Calculated properties

Sr<sub>2</sub>LuBiO<sub>6</sub> (C2/m), -0.8% biaxial strain in the (010) plane
functional: r2SCAN meta-GGA
m<sub>e</sub>*: 0.50 m_0

PbNi<sub>2</sub>Br<sub>6</sub> (P-31m)
functional: HSE06 hybrid DFT
m<sub>e</sub>*: 1.79 m_0

CsNaTlPO4 (I-4)
functional: r2SCAN+D3(BJ)
m<sub>e</sub>*: 1.98 m_0

Rb<sub>2</sub>K<sub>2</sub>CdBi<sub>2</sub> (R-3m)
functional: SCAN
m<sub>e</sub>*: 0.19 m_0

C<sub>14</sub>H<sub>12</sub>F<sub>12</sub>I<sub>2</sub>N<sub>2</sub> (P-1), at 6 GPa
functional: r2SCAN+D3(BJ)
remark: doubtful
m<sub>e</sub>*: 4.92 m_0

ordered YAgSe<sub>0.75</sub>S<sub>0.25</sub>Te (Pm)
functional: DFT (PBEsol)
remark: doubtful
m<sub>e</sub>*: 0.63 m_0

C<sub>8</sub>H<sub>10</sub>N<sub>2</sub> (P2<sub>1</sub>/c)
functional: rVV10
m<sub>e</sub>*: 1.68 m_0

C<sub>4</sub>H<sub>7</sub>BrINS<sub>2</sub> (Cc), -4.5% uniaxial strain along [100]
functional: r2SCAN+D3(BJ)
remark: doubtful
m<sub>e</sub>*: 6.66 m_0

C<sub>16</sub>H<sub>24</sub>B<sub>2</sub>P<sub>2</sub> (P-1), at 0.5 GPa
functional: HSE06+D3(BJ)
m<sub>e</sub>*: 2.06 m_0

C<sub>5</sub>FeS<sub>5</sub> (C2/c), at 4 GPa
functional: HSE06 hybrid DFT
m<sub>e</sub>*: 3.64 m_0

perfluoromethane phase II, at 1.5 GPa
functional: rVV10
m<sub>e</sub>*: 0.66 m_0

Rb<sub>2</sub>Ge<sub>2</sub>Se<sub>5</sub> (P2<sub>1</sub>/c)
functional: DFT (PBEsol)
m<sub>e</sub>*: 0.38 m_0

demicheleite-(Br) (BiSBr) (Pnma)
functional: PBEsol+D3(BJ)
m<sub>e</sub>*: 0.36 m_0

ordered Cd<sub>0.125</sub>Mg<sub>0.875</sub>S<sub>0.75</sub>Se<sub>0.25</sub> (P3m1), +1% biaxial strain in the (0001) plane
functional: HSE06 hybrid DFT
m<sub>e</sub>*: 0.27 m_0

rocksaline MgWN<sub>2</sub>
functional: TASK
m<sub>e</sub>*: 0.46 m_0

CdLi2SiTe4 (I-42m)
functional: TASK
m<sub>e</sub>*: 0.28 m_0

KScHfTiO<sub>6</sub> (F-43m)
functional: HSE06 hybrid DFT
m<sub>e</sub>*: 0.74 m_0

ordered Cs<sub>0.5</sub>Na<sub>0.5</sub>Br (P4/nmm)
functional: r2SCAN meta-GGA
m<sub>e</sub>*: 0.37 m_0

ScIn3S6 (R-3)
functional: r2SCAN meta-GGA
m<sub>e</sub>*: 0.19 m_0

MgAlInGeO<sub>6</sub> (R3), on the lattice of MgAlInSnO6
functional: r2SCAN meta-GGA
m<sub>e</sub>*: 0.28 m_0

ordered Cd<sub>0.375</sub>Zn<sub>0.625</sub>S<sub>0.5</sub>Se<sub>0.5</sub> (P3m1)
functional: DFT-LDA
m<sub>e</sub>*: 0.09 m_0

silicon(IV) oxide (SiO<sub>2</sub>) (Ama2), at 12 GPa
functional: DFT (PBEsol)
m<sub>e</sub>*: 0.48 m_0
measured: SiO2 (amorphous): electron mass 0.5 m_e (film, tunnelling effective mass, thermally grown thin oxide, Fowler-Nordheim tunnelling)

Na<sub>2</sub>BaIrO<sub>4</sub> (I-4m2)
functional: r2SCAN meta-GGA
remark: doubtful
m<sub>e</sub>*: 3.71 m_0

3R-MoS2 (R3m)
functional: r2SCAN+D3(BJ)
remark: doubtful
m<sub>e</sub>*: 0.66 m_0
measured: MoS2 (P63/mmc): electron mass 0.85 m_e (approximate, electron-doped surface layer, density of order 1e13 cm-2, ARPES)